Calculated properties

formula	space group	system	functional	remark	electron effective mass [m_e]
ZrHf3S4Se4	P3m1	-	PBE+D3(BJ)	-	0.50
CaCd2As2	P-3m1	-	PBE	doubtful: the gap is so narrow that the bands may be inverted	0.03
BiGaO3	I4/mcm	on the lattice of LuGaO3	PBE	-	0.25
AlNbO4 (aluminum niobate)	P-4m2	at 6 GPa	optB88-vdW	doubtful	0.75
Hf4S7Se	P3m1	-	rev-vdW-DF2	-	0.60
Cs3SbAsI9	P3m1	-	TPSS	-	0.34
TiHfAl4O10	Amm2	(001)-plane biaxial strain: +1.2%	PBEsol	doubtful	3.72
ZnSiN2 (zinc silicon nitride)	R-3m	shear strain of +1.8% between the [0001] and [11-20] directions	PBE	-	0.40
SnTi2Ba3O9	Cmmm	at 2.5 GPa	PBE	doubtful	1.56
ZnCdI4	-	2D sheet	PBEsol+D3(BJ)	doubtful	0.39
ScAlO3 (scandium aluminate)	R3	R3 ordering, 62% unlike pairs	PBEsol	doubtful	4.73
Ge2SiN4	I-42d	-1% biaxial strain in the (001) plane	LDA	-	0.33
Ga3P2N	Cmc2_1	+1.6% [001] uniaxial strain	PBEsol	doubtful	0.35
GeSi2O6	C2	+1.2% [001] uniaxial strain	PBEsol	-	0.53
BiY3O4Se2	Amm2	-	revPBE	-	0.93
LiBeAs	P4/nmm	+2% uniaxial strain along [100], other dimensions held	PBE	-	0.32
AlScYN3	Imm2	-	PBEsol	doubtful	0.28
AlGa3P4	Cm	-	PBEsol	doubtful	0.33
MoW3Te8	Pmm2	(010)-plane biaxial strain: +3%	GLLB-SC	-	0.54
B3Sb2As	Imm2	(001)-plane biaxial strain: +0.75%	TASK	-	0.28
elpasolite CLYC	Fm-3m	-	PBE	-	1.57
AlCuI3Br	Cm	-	LDA	-	0.61
Mg3HgSTe3	Pmm2	+1% uniaxial strain along [100]	vdW-DF2	-	0.16
Co3LaB4O12	R32	(0001)-plane biaxial strain: +2%	LAK	-	2.16
AlInScN3	I4mm	-	PBEsol	doubtful	0.30
PbHfBa2O6	P4/mmm	(001)-plane biaxial strain: -0.75%	PBEsol	-	0.19
Y4O4SeTe	C2/m	-	PBE+D3(BJ)	-	2.61
Ga4Se3S	P3m1	-	r2SCAN+D3(BJ)	-	0.23
PbCa2P2	P-4m2	-	PBE	doubtful: the gap is so narrow that the bands may be inverted	0.50
MoSSe	P-6m2	+3% [11-20] uniaxial strain	rev-vdW-DF2	-	0.62
VTa3O10	Pm	(001)-plane biaxial strain: -0.8%	r2SCAN	-	2.35
TiGeSi2O8	P3m1	-	PBEsol+U	doubtful	1.27